Simulation summary

Within LAK on r2SCAN geometries, an O atom (bonded to 2 In and 1 Zn; to 3 In and 1 Zn without the defect; 3.02 Å from the defect) at interstitial H (charge -1; as a hydroxyl; nearest metals In at 2.6 Å, In at 2.6 Å, In at 2.7 Å, In at 2.8 Å and In at 3.1 Å) in a-InGaZnO (In:Ga:Zn = 10:1:1) (remark: such values missed their lab check; a learned potential made the glass; it may ionize in a larger cell; metals trap two of the electrons, and in HSE06 such forms are almost never as stable as charge +1) is found to have a ¹⁷O quadrupole coupling constant (C_Q) of 4.94 MHz.
Y migration by the vacancy mechanism in Ti5Si3 in P63/mcm (on Ti's site, paired with a vacancy of Ti, rich limits set by the pure elements or spontaneous vacancies, ignoring other compounds) was studied in RPBE on r2SCAN geometries (remark: the same calculation in r2SCAN missed its lab check; an upper bound; diffusion in real samples may be far faster), where its diffusion activation energy at the equilibrium vacancy concentration under Ti-rich conditions equals 5.25 eV and its diffusion activation energy at the equilibrium vacancy concentration under Si-rich conditions equals 4.05 eV.
A Si atom (bonded to 4 O at 1.61 to 1.64 Å; 4.2 Å from the defect's centre; 2.5 Å into the amorphous SiO2 from the interface at the Si face (0001) of 4H-SiC) at a regular C-C bond with added F (charge +1; 0.2 Å into the 4H-SiC from the interface at the Si face (0001) of 4H-SiC) in a stack of 4H-SiC with SiO2 films on its polar faces (model 4) was studied in PBEsol ΔSCF on HSE06 geometries (remark: atoms' shifts narrowly missed their lab check; one small model of the interface; the passivant doesn't stay bonded at the defect; a bond of the stack has broken; the named bond stays whole, and another breaks; the frozen core made Si's shifts 12% too large in test molecules), where its Si 2p binding energy shift with respect to the same atom without the defect equals 0.26 eV, its Si 2p core-level shift in the initial-state approximation, with respect to the same atom in the absence of the defect equals 0.28 eV and its final-state contribution to the Si 2p core-level shift relative to the same atom without the defect equals -0.02 eV.
Within r2SCAN+rVV10, the reaction La-O + CH3OH → La-OCH3 + H-O of one molecule with one La-O bond in LaAlO3 (amorphous) (for cleavage of one typical La–O bond of length 2.68 Å, La center bound to 6 O, departing O bound to 1 Al and 3 La, angles at O of 92°, 100° and 141° to the bond) (remark: this method missed its lab check on reaction energies; a learned potential made the glass; other bonds change too; the search is unsure in glasses with a metal; the attacked bond doesn't fully break) is found to have an overall reaction energy from the free gas molecule and guest-free glass to the product (negative if downhill) of 1.54 eV.
the insertion reaction RuCl4 + SiH2 → Ru(SiH2Cl)Cl3 in the gas phase was studied in collision theory for hard spheres 5 Å across (remark: not checked against measurements; no saddle was found, and the real rate may be far lower; one step's saddle wasn't found in DFT; needs a change of spin, so may be far slower; may be far slower at low pressure), where its base-10 logarithm of an upper bound to the triplet-path bimolecular rate constant in cm³ molecule⁻¹ s⁻¹ at 100 °C in the high-pressure limit equals -9.4, its base-10 logarithm of an upper bound to the triplet-path bimolecular rate constant in cm³ molecule⁻¹ s⁻¹ at 200 °C in the high-pressure limit equals -9.3, its base-10 logarithm of an upper bound to the triplet-path bimolecular rate constant in cm³ molecule⁻¹ s⁻¹ at 300 °C in the high-pressure limit equals -9.3 and its base-10 logarithm of an upper bound to the triplet-path bimolecular rate constant in cm³ molecule⁻¹ s⁻¹ at 400 °C in the high-pressure limit equals -9.2.
N on Si's site near the interface of SiO2 on Si0.75Ge0.25(001) strained to Si (distance from interface 1 into the Si0.75Ge0.25: 8.1 Å) was studied in r2SCAN (remark: one site in one model; one charge is only metastable; the same calculation in HSE06 missed its lab check), where its energy of the +1/0 transition level relative to the valence-band edge of Si0.75Ge0.25 equals -0.14 eV.
An O atom (bonded to 2 In and 2 Zn; 3.81 Å from the defect) at an O vacancy holding one H (charge +1; as H on metal; the missing O was bonded to 1 In and 3 Zn; nearest metals Zn at 2.1 Å, Zn at 2.2 Å, Zn at 2.4 Å, In at 2.4 Å and Zn at 3.1 Å) in non-crystalline In-Zn oxide of metal composition In:Zn = 1:5 was studied in r2SCAN (remark: not checked against measurements; a learned potential made the glass; without the cell's charged background, about 0.2 eV higher per unit of positive charge; with the core hole its sign may differ), where its initial-state O 1s core-level binding energy shift relative to the O average in the defect-free film equals 0.39 eV and its change in the atom's initial-state O 1s binding energy on introducing the defect equals 0.17 eV.
Pd_2 adsorbed on pristine rutile TiO2(110) (lowest-lying isomer found, unreacted with the support) was studied in HSE06+D3(BJ)//r2SCAN+rVV10 (remark: the same calculation in r2SCAN+rVV10 missed its lab check; depends on the slab's thickness), where its energy gain per atom on clustering of isolated adatoms (positive if clustering is favourable) equals 0.23 eV, its detachment energy of one atom to an isolated adatom equals 0.45 eV and its cohesive energy per atom of the adsorbed cluster, including its bonding to the surface, vs. free atoms (positive = bound) equals 1.84 eV.
Within LAK on r2SCAN geometries, an In atom (bonded to 5 O; to 6 O without the defect; 3.51 Å from the defect) at an O vacancy (charge +2; the missing O was bonded to 2 Ga; nearest metals Ga at 2.2 Å, Ga at 2.7 Å, Ga at 2.9 Å, In at 3.4 Å and In at 3.5 Å) in amorphous In-Ga oxide (In:Ga = 1:2) (remark: such values missed their lab check, which had only other elements; a learned potential made the glass) is found to have a ¹¹⁵In quadrupolar coupling constant C_Q of 276 MHz.
Diffusion of interstitial chlorine in IrO2 in P4_2/mnm (parallel to [001], the direction of highest diffusivity, in 1 bar HCl + 1 bar H2, treated as a dilute solid solution with no compound phases, at equilibrium Cl replaces one O and pushes it off its site) was studied in r2SCAN+rVV10 + harmonic transition-state theory on rescaled r2SCAN geometries and vibrations (remark: not checked against measurements; one saddle of the network is mostly a move of host atoms, with an assumed prefactor; an unconverged hop may be higher; a lower path may have been missed; reaching this path from the most stable site may cost more), where its log10 permeability in atoms/(m·s) at 100 °C equals -84.0, its log10 permeability in atoms/(m·s) at 400 °C equals -39.0 and its log10 permeability in atoms/(m·s) at 800 °C equals -18.1.
A surface Si atom (bonded to 2 Si and 4 Ti, and to C of the adsorbate; 0.1 Å below the adsorbate-free surface's top heavy atom) beside intact adsorbed CF on pristine (001) facet of C54-type TiSi2 (surface coverage 0.64 nm⁻²) was studied in r2SCAN on r2SCAN+rVV10 geometries (remark: the thin slab distorts; the surface is metastable, as it has a lower form; at best metastable, as a reacted form is lower), where its ground-state q_Bader(Si) equals 0.24 e and its QTAIM charge of Si in the presence of the core hole, including the hole's charge equals -0.48 e.
the aqueous cleavage of the Si-O bond of SiF3-OSi(OH)3 (a cluster model of SiO2) by H3PO4 (6 further explicit waters, etchant at 1 mol/L, associative path) was studied in LC-ωPBE-D3(BJ)/SMD//B3LYP-D4 (remark: this method missed its lab check), where its ΔG(TS4) vs. separated reactants (Si-O breaks, H transfer, 25 °C) equals 39.5 kJ mol⁻¹ and its G_rel of the product complex (25 °C, reference: infinitely separated reactants) equals 18.2 kJ mol⁻¹.
Be-doped cubic BN (F-43m) with 1.56% of the B sites substituted (1.3×10²¹ cm⁻³) (periodic dopants in charge state q = 0, undoped lattice parameters from r2SCAN, w/o SOC) was studied in r2SCAN (remark: the same calculation in HSE06 missed its lab check), where its conductivity effective mass of the undoped host with the same number of holes in the rigid-band model equals 0.703 m_e and its unscreened plasma energy of the undoped host in the rigid-band approximation at the same hole concentration equals 1.61 eV.
Within HSE06, an O vacancy near the interface of amorphous HfO2 on amorphous SiO2 (5.5 Å into the amorphous HfO2 from interface 1) (remark: one site in one model; this method missed its lab check) is found to have an E_t − E_v (+1/0), a-HfO2 of 4.35 eV.
Cr(Hf) in ZrHfO4 in Pc (polar orthorhombic phase, Hf and Zr in alternate (001) planes, charge -2, spin 2, about C1 symmetry, nucleus: O with 1 Cr at 2.05 Å, 1 Hf at 2.07 Å and 1 Zr at 2.07 Å, 2.05 Å from the atom with the most spin) was studied in HSE06, where its a_iso(¹⁷O) equals 2.32 MHz, its anisotropic ¹⁷O hyperfine coupling constant b (A∥ = a + 2b) equals 0.37 MHz, its e²qQ/h for ¹⁷O equals 1.59 MHz, its electric field gradient asymmetry parameter equals 0.68, its atomic spin population (Voronoi partitioning) equals 0.029 electrons and its PAW-sphere s spin population of the atom equals -0.001 electrons.
Within r2SCAN+rVV10 + harmonic transition-state theory on rescaled rev-vdW-DF2 geometries and vibrations, inward diffusion of O at the Co/Si-terminated CoSi(100) surface (the most weakly bound atom of an adsorbed layer of 5.1 O atoms/nm² (4 per cell), with the others left on the surface, from its most stable site on the surface to that up to 2.15 Å deep) (remark: not checked against measurements; the slab may have a lower magnetic state; rough, as the saddle is mainly a motion of other atoms; the saddle leads to a state with another adatom moved) is found to have a log10 of the rate coefficient in 1/s at 200 °C of -7.4, a log10 of the rate coefficient in 1/s at 300 °C of -3.9 and a log10 of the rate coefficient in 1/s at 400 °C of -1.4.
Br-doped In2O3 (Ia-3, 9.5×10²⁰ cm⁻³, 2.08% of O sites substituted) (periodic dopants in charge state q = 0, undoped lattice parameters from r2SCAN, w/o SOC) was studied in r2SCAN (remark: not checked against measurements), where its calculated mean in-gap impurity-band position ⟨E_IB⟩ − E_VBM equals 0.10 eV, its calculated lower edge of the impurity band (IB) in the bandgap relative to E_V equals 0.07 eV, its calculated in-gap impurity band top (VBM = 0) equals 0.13 eV, its occupancy of the in-gap impurity band equals 100 %, its Br character of the in-gap impurity band equals 10 % and its proportion of the impurity-induced gap states on the bromine atom's nearest neighbours equals 2 %.
MgZnO2 (Pmc2₁) with 3.12% Sn on the Mg site, 6.6×10²⁰ Sn atoms/cm³ (chemically ordered alloy, periodic neutral impurities, r2SCAN lattice of the undoped host, spin-orbit coupling neglected) was studied in TASK on r2SCAN geometries (remark: not checked against measurements), where its calculated band center of the lowest impurity band in the band gap, measured from the valence band maximum equals 0.14 eV, its calculated bottom of the lowest-lying impurity band within the bandgap, relative to the VBM equals 0.11 eV, its calculated top of the lowest impurity band in the gap above the valence band edge equals 0.18 eV, its occupancy of the lowest in-gap impurity band equals 100 %, its share on Sn of the lowest impurity band in the gap equals 0.0 % and its share of the lowest impurity band in the gap residing on Sn's neighboring atoms equals 19 %.
H interstitial in an amorphous In-Hf mixed oxide (In:Hf = 5:1 by moles of metal) (N = 155 atoms, sample 5) was studied in HISS + transition-state theory with r2SCAN prefactors (remark: a learned potential made the glass; the activation energy is too high, to judge by measurements on In-Ga-Zn oxides), where its log10 of the defect diffusion coefficient in cm²/s for charge state +1 at 100 °C equals -17.3, its log10 of the defect diffusion coefficient in cm²/s for charge state +1 at 200 °C equals -13.8, its log10 of the defect diffusion coefficient in cm²/s for charge state +1 at 300 °C equals -11.6 and its log10 of the defect diffusion coefficient in cm²/s for charge state +1 at 400 °C equals -10.0.
Within PBEsol ΔSCF on r2SCAN+rVV10 geometries, a C atom (bonded to 2 H, C and Al, and to Ga of the surface) of intact adsorbed AlEt3 on clean GaN(10-10) (surface coverage 1.01 nm⁻²) (remark: its lab check passed, but had no case like this; at best metastable, as a reacted form is lower) is found to have a C 1s core ionization energy (relative to the vacuum level of the surface with no adsorbate, calibrated using one experimental peak) of 289.47 eV.
missing O atom near the interface of an Al2O3 film on In0.5Ga0.5As(110) (2.5 Å into the amorphous Al2O3 from interface 2, the lower (110) face of In0.5Ga0.5As against Al2O3, at a site bonded to 3 Al) was studied in HISS (remark: one site in one model; shallow levels aren't counted; includes a wider rearrangement of the stack; a lower structure may be missing), where its equilibrium charge state with E_F = E_VBM of In0.5Ga0.5As equals 2 e and its q (E_F at In0.5Ga0.5As CBM) equals 0.00 e.
SiH2Cl2 adsorbed on Si-terminated Mo3Si(110) precovered with 17.0 O per nm² (simulation cell of 1.35 nm² in the surface plane) was studied in rev-vdW-DF2 (remark: the surface itself rearranges; the layer rearranges into a lower form than its reference; it may split as it lands; the search may have missed a lower arrangement of the layer; may include a further rebuilding of the surface), where its longest Cl-Si bond length in the adsorbate equals 2.11 Å and its d(Si–H) in the adsorbate equals 1.48 Å.
I loss from adsorbed AlI3 to give AlI2* and I* on the Al/Co termination of CoAl(110) after preadsorption of 3.3 PF3/nm² (simulation cell of 0.91 nm² in the surface plane) was studied in harmonic transition-state theory on r2SCAN+rVV10//rev-vdW-DF2 (remark: the same calculation in rev-vdW-DF2 missed its lab check on clean surfaces' barriers; the layer rearranges into a higher form than its reference, and a lower one may exist; the slab's lower magnetic state isn't used; may be too fast, as any rise to the separated fragments isn't counted), where its log10 of the reactive sticking coefficient at 300 °C, neglecting site blocking by the layer equals 0.0.
Within RPBE//rev-vdW-DF2, an adlayer of Me-amd on Al-terminated Ni2Al3(10-11) (1.21 nm² cell, Me-amd: N,N'-dimethylacetamidinate) (remark: not checked against measurements; a forced packing, past saturation) is found to have a mean formation energy per adsorbate at 5.0 per nm², referenced to CH4(g), NH3(g) and H2(g) of 6.38 eV.